* ordered Hg2Sn0.5Ge0.5Se4 (C2), neutral Hg on the Se site (site 2 of 4), 28-atom cell: DFT-PBE average displacement of first-nearest-neighbor atoms away from the defect site 0.276 Å, maximum displacement of a host atom from its unrelaxed position 0.548 Å
* Ga3Al2P5 (Cm), neutral P vacancy (site 2 of 5), 30-atom cell: DFT-PBEsol average displacement of first-nearest-neighbor atoms away from the defect site -0.235 Å, maximum displacement of a host atom from its unrelaxed position 0.331 Å
* rock salt lanthanum monoantimonide, neutral La vacancy, 32-atom cell: DFT-PBEsol average displacement of first-nearest-neighbor atoms away from the defect site 0.021 Å, maximum displacement of a host atom from its unrelaxed position 0.022 Å
* ordered Al0.25In0.75P (P-43m), neutral Al on the In site, 32-atom cell: DFT-r2SCAN average displacement of first-nearest-neighbor atoms away from the defect site -0.145 Å, maximum displacement of a host atom from its unrelaxed position 0.145 Å
* As1 In3 Sb2 (Cm), neutral Sb vacancy, under +2.25% of biaxial strain in the (001) plane, 30-atom cell: DFT-PBEsol average displacement of first-nearest-neighbor atoms away from the defect site -0.269 Å, maximum displacement of a host atom from its unrelaxed position 0.714 Å
* Cd1 Li3 (Fm-3m), neutral Li on the Cd site, 32-atom cell: DFT-PBEsol average displacement of first-nearest-neighbor atoms away from the defect site 0.040 Å, maximum displacement of a host atom from its unrelaxed position 0.079 Å
* C2 Te1 Zn5 (P31m), neutral C vacancy, under -2% of biaxial strain in the (0001) plane (on the ordered crystal's own axes), 24-atom cell: DFT-PBE average displacement of first-nearest-neighbor atoms away from the defect site -0.170 Å, maximum displacement of a host atom from its unrelaxed position 0.310 Å
* In5PAs2Sb2 (Cm), neutral Sb-on-As antisite (site 2 of 2), 30-atom cell: DFT-PBEsol average displacement of first-nearest-neighbor atoms away from the defect site 0.135 Å, maximum displacement of a host atom from its unrelaxed position 0.153 Å